First-principles data

At the GGA-PBEsol level, Cd₂Zn₂S₃Se (space group #160) (remark: without LO-TO splitting) shows a highest optical phonon frequency at Γ of 326 1/cm.
At the r2SCAN meta-GGA level, BaCu₂GeS₄ (space group #152) (under 3 GPa) (remark: without LO-TO splitting) shows a highest optical phonon frequency at Γ of 409 1/cm.
At the r2SCAN meta-GGA level, Ti₈PbGe₃ (space group #44) (under 5 GPa) (remark: without LO-TO splitting) shows a highest optical phonon frequency at Γ of 327 1/cm.
At the GGA-PBEsol level, GeZr₃O₈ (space group #121) (remark: without LO-TO splitting) shows a highest optical phonon frequency at Γ of 736 1/cm.
According to HISS+SOC, LaGaSe₂ (space group #4) (remark: without LO-TO splitting) has a highest optical phonon frequency at Γ of 237 1/cm.
At the PET-MAD-S 1.6 (machine-learned potential) level, Cd₄SSeTe₂ (space group #156) (remark: without LO-TO splitting) shows a highest optical phonon frequency at Γ of 265 1/cm.
At the PET-OMat-S+D3(BJ) (machine-learned potential) level, RbKAg₂Se₂ (space group #164) (remark: without LO-TO splitting) shows a highest optical phonon frequency at Γ of 157 1/cm.
At the GGA-PBEsol level, NbSiP (space group P4/nmm) (+3% shear strain between [001] and [110]) (remark: without LO-TO splitting) shows a highest optical phonon frequency at Γ of 473 1/cm.
According to DFT-LDA, Ag₃HF₂ (space group #164) (remark: without LO-TO splitting) has a highest optical phonon frequency at Γ of 490 1/cm.
According to HSE06 hybrid DFT, La₂Ni₃Ge (space group #187) (remark: without LO-TO splitting) has a highest optical phonon frequency at Γ of 229 1/cm.
At the r2SCAN meta-GGA level, LuScAu₂O₆ (space group #10) (under biaxial strain of +3% in the (100) plane) (remark: without LO-TO splitting) shows a highest optical phonon frequency at Γ of 748 1/cm.
At the GGA-PBEsol level, BaLaIn₂ (space group #123) (remark: without LO-TO splitting) shows a highest optical phonon frequency at Γ of 105 1/cm.
According to HSE06 hybrid DFT, Cu2ZnSiS2Se2 (space group Fmm2) (remark: without LO-TO splitting) has a highest optical phonon frequency at Γ of 476 1/cm.
According to r2SCAN meta-GGA, InGa₂AlO₆ (space group #148) (under 10 GPa) (remark: without LO-TO splitting) has a highest optical phonon frequency at Γ of 748 1/cm.
At the PET-OMat-S (machine-learned potential) level, In₅GaP₂Bi₄ (space group #5) (remark: without LO-TO splitting) shows a highest optical phonon frequency at Γ of 279 1/cm.
At the GGA-PBEsol level, Rb₂NaZnF₆ (space group #225) (at the lattice parameters of K₂NaZnF₆) (remark: without LO-TO splitting) shows a highest optical phonon frequency at Γ of 468 1/cm.
According to r2SCAN meta-GGA, Li₂H₄O₂BrI (space group #25) (+0.5% strain applied along the [001] axis) (remark: without LO-TO splitting) has a highest optical phonon frequency at Γ of 3601 1/cm.
According to SG4, SrThI₆ (space group #148) (remark: without LO-TO splitting) has a highest optical phonon frequency at Γ of 140 1/cm.
According to SevenNet-0 (machine-learned potential), HfNiBi (space group #216) (+3% equibiaxial strain in (110), other strain components zero) (remark: without LO-TO splitting) has a highest optical phonon frequency at Γ of 157 1/cm.
According to GGA-PBEsol, TiWTaC₃ (space group #156) (remark: without LO-TO splitting) has a highest optical phonon frequency at Γ of 670 1/cm.
At the r2SCAN meta-GGA level, La2TaNbSe8 (space group C2) (remark: without LO-TO splitting) shows a highest optical phonon frequency at Γ of 271 1/cm.
According to DFT-LDA, inverse perovskite Sr₃SnO (under biaxial strain of +2.4% in the (001) plane) (remark: without LO-TO splitting) has a highest optical phonon frequency at Γ of 289 1/cm.
At the r2SCAN meta-GGA level, CsRhSe2 (space group P-3m1) (remark: without LO-TO splitting) shows a highest optical phonon frequency at Γ of 227 1/cm.
At the GGA-PBEsol level, NbNiAl (space group #216) (remark: without LO-TO splitting) shows a highest optical phonon frequency at Γ of 329 1/cm.